Computed values

compound; space group; case; functional; remark; result; expt.
wurtzite AlAs; P63mc; -; GLLB-SC; doubtful; electron band mass 0.32 m_e; AlAs (F-43m): electron mass 0.35 m_e (density-of-states, approximate)
Ga5InP3As3; Cm, No. 8; -2.25% equibiaxial strain in (001); DFT-PBEsol; -; electron band mass 0.11 m_e; -
GaTlSTe; Fmmm, No. 69; under an applied pressure of 1 GPa; DFT-PBEsol; -; D(E) averaged from about 0.2 eV below to about 0.2 eV above E_F 0.243 states/eV per atom; -
VTaHfC3; C2/c, No. 15; -; revTPSS; -; D(E) averaged from about 0.4 eV below to about 0.4 eV above E_F 0.411 states/eV per atom; -
ordered Ti0.5Zr0.5N; P-6m2, No. 187; -; DFT-PBE; -; "D(E) averaged from about 0.2 eV below to about 0.2 eV above E_F 0.264 states/eV per atom; mean Fermi speed 5.374 10⁵ m/s"; -
α-sodium vanadium trioxide; -; +1% equibiaxial strain in (001); PET-MAD-S 1.6 (machine-learned potential); -; "strain energy per atom 0.525 meV atom⁻¹; mean in-plane stress σ_∥ (positive = tensile) 0.573 GPa"; -
WNbGeSi3; Cm, No. 8; under an applied pressure of 2 GPa; DFT-PBE; -; calculated band-gap energy 0.00 eV; -
rocksalt barium monosulfide; -; -; MACE-MPA-0 (machine-learned potential); -; "longitudinal sound velocity v_l (polycrystalline) 4.335 km/s; polycrystalline shear wave velocity 2.478 km/s; Debye temperature from elastic constants 253.6 K"; -
NiHfSi2; Pmm2, No. 25; -; DFT-PBEsol; -; D(E) averaged from about 0.4 eV below to about 0.4 eV above E_F 0.412 states/eV per atom; -
Ti2NbZrSi4; Pmm2, No. 25; -; DFT-PBEsol; -; longest Nb–neighbour distance in the first coordination sphere 2.905 Å; -
HgLiAs3O6; R3, No. 146; -; DFT-PBEsol; without LO-TO splitting; highest-frequency Γ mode without LO–TO splitting 828 cm-1; -
InSc2YN4; I-4m2, No. 119; +2% equibiaxial strain in (001); DFT-PBE; without LO-TO splitting; highest-frequency Γ mode without LO–TO splitting 523 cm-1; -
VNb2TaO10; P-4, No. 81; (001) in-plane biaxial strain of -3.6%, no out-of-plane cell relaxation; MACE-MPA-0 (machine-learned potential); doubtful; "strain energy per atom 13.18 meV atom⁻¹; mean in-plane stress σ_∥ (positive = tensile) -3.715 GPa"; -
TaZrCaKO6; F-43m, No. 216; -; DFT-PBEsol; -; "lowest zone-centre optic mode frequency (negative when imaginary) -180.1 cm-1; mean electronic dielectric constant ε_∞ 4.912; directionally averaged long-wavelength refractive index 2.216; signed birefringence (n_ε − n_ω) 0.000"; -
ScNbO4 (scandium orthoniobate); P-4m2, No. 115; -; SevenNet-0 (machine-learned potential); -; volume per atom 10.7 A^3/atom; -
ordered In1.5Al0.5O3; R3, No. 146; +0.8% equibiaxial strain in (0001); DFT-PBEsol; -; "strain energy per atom 1.566 meV atom⁻¹; mean in-plane stress σ_∥ (positive = tensile) 2.917 GPa"; -